The v(Ti)⁰ defect (site 4 of 5) in monoclinic Hf₂Ti₅IrSi₈ (hafnium titanium iridium silicide) (No. 6) (supercell of 32 atoms) was studied in r2SCAN+SOC, where its density of states within about 0.4 eV of the Fermi level equals 0.407 states/eV per atom.
Within LDA, the Sb(S) defect in tetragonal Cu₂STe (No. 99) (dopant: Sb, 12.5%) is found to have a density of states within about 0.4 eV of the Fermi level of 0.495 states/eV per atom.